Calculated properties

Task: estimate the optB88-vdW//r²SCAN+rVV10 result for the reaction Ru(tmm)(CO)3 → Ru(tmm)(CO)2* + CO* (Ru(tmm)(CO)3 = tricarbonyl(trimethylenemethane)ruthenium) at a full inhibitor layer of p-toluidine (bound by toluidine → C7H8N* + ½ H2; 4.0 per nm²) on pristine Cu(111) (cell footprint 1.48 nm²) (remark: not checked against measurements; a surface atom is drawn up, over an unknown barrier; the inhibitors move aside, over an unknown barrier).
Answer: energy change of reaction from isolated reactants to adsorbed products 0.91 eV

Task: estimate the transition-state theory on r²SCAN+rVV10 result for H2 adsorbed on amorphous HfO2 with an OH density of 6.7 nm⁻², functionalized through Mo(cht)(CO)3 → Mo(cht)(CO)2* + CO, cht = cycloheptatriene (cell footprint 1.19 nm²) (remark: not checked against measurements; one patch of a glass that a learned potential made; the precursor's own reaction is doubtful; the reference surface relaxed to a lower form).
Answer: log10 of the molecular desorption rate constant in s⁻¹ at 450 °C 13.2